DFT results

crystal; case; functional; remark; result
amorphous SiO2 with 4.1 OH per nm²; "reaction O-H* + RuO4 → O-RuO3(OH)* at a full inhibitor layer of (dimethylamino)trimethylsilane (bound by SiMe3(NMe2) + H* → SiC3H9* + C2H7N; 2.8 per nm²), less one molecule per cell,, 1.45 nm² cell, gas at 10 Pa"; transition-state theory on rev-vdW-DF2//r²SCAN+rVV10; "not checked against measurements; one patch of a glass that a learned potential made; the product can fall back, so it assumes a further step that takes 1 s; the slab has a lower form; with estimated vibrations"; "log10(r_net / s⁻¹) per site at 150 °C, competing reactions neglected -22.0; log10(r_net / s⁻¹) per site at 250 °C, competing reactions neglected -20.2; log10(r_net / s⁻¹) per site at 350 °C, competing reactions neglected -18.9"
amorphous Ta2O5 with 4.7 OH/nm²; "reaction Mo(NMe2)4 → Mo(NMe2)3* + NMe2* (with one of the surface's OH2 pulled off it and onto the Mo in the product's settled form; Mo(NMe2)4 = tetrakis(dimethylamido)molybdenum), 1.27 nm² surface unit cell, gas-phase pressure of 10 Pa"; transition-state theory on optB88-vdW//r²SCAN+rVV10; "r2SCAN+rVV10 missed its lab check on sticking probabilities; an upper limit; crowded by its periodic images; from a constrained structure, not a true saddle; one patch of a glass that a learned potential made; the product can fall back, so it assumes a further step that takes 1 s; the slab has a lower form; with estimated vibrations"; "log10(r_net / s⁻¹) per site at 150 °C, competing reactions neglected 2.7; log10(r_net / s⁻¹) per site at 250 °C, competing reactions neglected -0.6; log10(r_net / s⁻¹) per site at 350 °C, competing reactions neglected -2.9; log10(r_net / s⁻¹) per site at 450 °C, competing reactions neglected -4.6"
amorphous TiO2 with 4.1 OH per nm²; "reaction [C5H7O2]* + HfCl4 → Cl* + [C5H7O2]HfCl3* at a full inhibitor layer of acetylacetone (enol) (bound by Hacac + OH* → C5H7O2* + H2O; 2.0 per nm²), less one molecule per cell,, 1.46 nm² cell, gas at 10 Pa"; transition-state theory on ωB97M-V//r²SCAN+rVV10; "not checked against measurements; from a constrained structure, not a true saddle; one patch of a glass that a learned potential made; the product can fall back, so it assumes a further step that takes 1 s; with estimated vibrations"; "log10(r_net / s⁻¹) per site at 150 °C, competing reactions neglected -6.0; log10(r_net / s⁻¹) per site at 250 °C, competing reactions neglected -4.8; log10(r_net / s⁻¹) per site at 350 °C, competing reactions neglected -4.1"
bare W(110); "reaction [S]* + HfI4 → I* + [S]HfI3* at a full inhibitor layer of butanethiol (bound by BuSH → C4H9* + S* + ½ H2; 2.7 per nm²), 1.48 nm² cell, gas at 10 Pa"; transition-state theory on rev-vdW-DF2//r²SCAN+rVV10; "not checked against measurements; the product can fall back, so it assumes a further step that takes 1 s; with estimated vibrations"; "log10(r_net / s⁻¹) per site at 150 °C, competing reactions neglected -7.2; log10(r_net / s⁻¹) per site at 250 °C, competing reactions neglected -8.6; log10(r_net / s⁻¹) per site at 350 °C, competing reactions neglected -9.5"